Simulation summary

CdZn3S3Te in Imm2 was studied in PET-OMat-S (machine-learned potential), where its polycrystalline shear modulus in the Voigt-Reuss-Hill approximation equals 24.14 GPa, its Hill-averaged Young's modulus equals 63.20 GPa, its highest Γ-point phonon frequency of the simulation cell equals 288.7 cm^-1, its Voigt-Reuss-Hill Poisson ratio ν$_{VRH}$ equals 0.309, its longitudinal wave velocity of the polycrystalline aggregate equals 4.346 km s⁻¹ and its transverse acoustic velocity v$_T$ in polycrystalline form equals 2.284 km s⁻¹.

Within DFT-r2SCAN, a Ru-on-Ni substitution (site 1 of 3) in Pt$_5$Ni$_3$Si$_8$ in Pm (substituted fraction x = 1/6) is found to have an energy of substitution of -0.64 eV.

The (110) surface of TiRu2Ni3Al4 in P4mm (6.3 Å film) was studied in DFT-HSE06, where its WF equals 4.63 eV.

Within DFT-r2SCAN, a neutral La vacancy in La3ScO in Pm-3m (35-atom cell) is found to have an average nearest-neighbor outward relaxation at the defect site of 0.180 Å and a displacement d$_{max}$ of the most displaced host atom of 0.185 Å.

Within DFT-PBEsol, the K$_2$MnGeF$_6$(10$\bar{1}$0) surface in R$\bar{3}$ (thickness t = 5.2 Å) is found to have a max. atomic spin moment m$_s$ of 4.122 μB.

Cd2GeAs4 in Pnma was studied in r2SCANh (remark: doubtful: the k-points may have missed a band edge, or a crossing of bands), where its calculated largest eigenvalue gap in the neighborhood of the Fermi level equals 0.967 eV and its calculated electronic gap between occupied and empty levels equals 0.967 eV.

Within HSE12s, ZrNi$_2$Si$_2$ in I4/mmm is found to have a density of states within about 0.4 eV of the Fermi energy of 0.375 states/eV per atom.

the ordered Mg$_{0.5}$Cd$_{0.5}$S(100) surface in Pna2$_1$ (thickness t = 10.6 Å) was studied in DFT-HSE06, where its calculated minimum vertical band gap equals 3.315 eV.

Within DFT-r2SCAN, the Sr$_6$Pt$_2$Pd(10$\bar{1}$0) surface in P$\bar{3}$1m (thickness t = 12.7 Å) is found to have a WF of 2.68 eV.

Within PET-MAD-S 1.6 (machine-learned potential), the (101) surface of ScAlN2 in P4/nmm (11.5 Å film) is found to have a specific surface energy of 3.02 J/m^2.

Within MEAM (force field), Pt$_2$Cu in Cmcm is found to have a V/N of 14.1 Å3/atom.

A Bi-on-Au substitution in Au$_2$AgAlTe$_4$ in I$\bar{4}$2m (substituted fraction x = 1/8) was studied in DFT-r2SCAN, where its cell length a equals 6.291 Å, its length of lattice vector c equals 12.58 Å, its doped-site bond distance d$_{avg}$, averaged over the 4 nearest neighbours equals 2.999 Å and its ΔV$_{atom}$/V$_{atom}$ equals 2.697 %.

Within DFT-r2SCAN, PrNiGe$_2$ in Cmcm (remark: doubtful) is found to have a density of states within about 0.2 eV of the Fermi energy of 0.708 states/eV per atom.

the AuAgIn$_4$(101) surface in P4/mmm (thickness t = 15.1 Å) was studied in DFT-PBEsol, where its WF equals 4.08 eV.

A neutral Sb-on-In antisite (site 3 of 5) in In5P2Sb3 in Cm (40-atom cell, from the pure elements) was studied in DFT-r2SCAN, where its E$_{form}$ equals 1.65 eV.

Within r2SCAN+D3(BJ), AgP$_2$BiSe$_6$ in R$\bar{3}$ is found to have a hole effective mass (harmonic mean over directions) of 1.390 mₑ.

A neutral Na antisite on the Ba site in NaBa$_3$SbO$_6$ in R$\bar{3}$c (simulation box of 44 atoms) was studied in DFT-r2SCAN, where its average nearest-neighbor outward relaxation at the defect site equals 0.019 Å and its displacement d$_{max}$ of the most displaced host atom equals 0.085 Å.

The (110) surface of OsRuP4 in P2/m (10.1 Å film) was studied in DFT-HSE06 (remark: doubtful: it includes the strain energy of another functional's geometry), where its specific surface energy equals 1.89 J/m^2.

Hf$_2$NbC$_3$ in P$\bar{3}$m1 was studied in DFT-PBEsol, where its density of states within about 0.2 eV of the Fermi energy equals 0.265 states/eV per atom, its polycrystalline shear modulus in the Voigt-Reuss-Hill approximation equals 206.1 GPa, its Hill-averaged Young's modulus equals 494.0 GPa, its elastic modulus C$_{11}$ equals 540.9 GPa, its elastic modulus C$_{12}$ equals 129.9 GPa and its elastic modulus C$_{13}$ equals 149.9 GPa.

Within DFT-PBEsol, Au$_5$Cu$_4$Al in P4/mmm is found to have a density of states within about 0.4 eV of the Fermi energy of 0.292 states/eV per atom.

Within DFT-r2SCAN, the MoGeSi(100) surface in P4/nmm (thickness t = 13.6 Å) is found to have a WF of 4.72 eV.

The (101) surface of AgCu9 in P4/mmm (5.1 Å film) was studied in EAM (force field), where its specific surface energy equals 1.38 J/m^2.

A neutral Si vacancy in Ta$_4$AlSi in P4/mcc (simulation box of 24 atoms) was studied in DFT-r2SCAN, where its average nearest-neighbor outward relaxation at the defect site equals -0.073 Å and its displacement d$_{max}$ of the most displaced host atom equals 0.095 Å.

NbRhCoGa in I$\bar{4}$m2 was studied in DFT-r2SCAN, where its enthalpy of formation equals -0.43 eV atom⁻¹.